Computed values

crystal, space group, functional, result
orthorhombic KBi3O4Cl2, Amm2, r2SCAN meta-GGA, potassium 3p occupation number per atom 6.0; mean energy of the filled potassium 3p states measured from the valence band edge -11.17 eV; bismuth 6s occupation number per atom 1.7; mean energy of the filled bismuth 6s states measured from the valence band edge -8.03 eV; bismuth 6p occupation number per atom 1.4; mean energy of the filled bismuth 6p states measured from the valence band edge -2.95 eV
EuThGe2O7, C2, r2SCAN meta-GGA, oxygen 2p occupation number per atom 4.9; normalized first moment of the occupied O 2p projected density of states about E_F -6.26 eV
monoclinic PtAuZn4, C2/m, r2SCAN meta-GGA, platinum 5d occupation number per atom 9.5; normalized first moment of the occupied Pt 5d projected density of states about E_F -3.35 eV; gold 5d occupation number per atom 9.8; normalized first moment of the occupied Au 5d projected density of states about E_F -5.15 eV; zinc 3d occupation number per atom 10; normalized first moment of the occupied Zn 3d projected density of states about E_F -7.36 eV
Au3In2Ga, C2/c, r2SCAN meta-GGA, gallium 4s occupation number per atom 1.5; normalized first moment of the occupied Ga 4s projected density of states about E_F -6.19 eV; gallium 4p occupation number per atom 2.1; normalized first moment of the occupied Ga 4p projected density of states about E_F -4.00 eV